Calculated properties

## film of LaPt2 (110) on ZnAl2O4 (110)
r2SCAN+rVV10 results
remark: this method failed a lab check: work of separation
separation work: 2.13 J m⁻²

## film of MgCl2 (0001) on Cu2O (111)
r2SCAN+rVV10 results
separation work: 0.255 J m⁻²
shortest film–substrate distance: 2.86 angstrom
dipole-induced potential shift at the interface: -0.615 eV

## film of cubic ZnS (110) on CaCN2 (01-12), lattice match 2
r2SCAN+rVV10 results
separation work: 0.498 J m⁻²
shortest film–substrate distance: 2.11 angstrom
dipole-induced potential shift at the interface: 1.46 eV

## film of ZrC (100) on LaCd (110)
r2SCAN+rVV10 results
separation work: 2.09 J m⁻²
shortest film–substrate distance: 2.33 angstrom
interfacial contact potential: 0.749 eV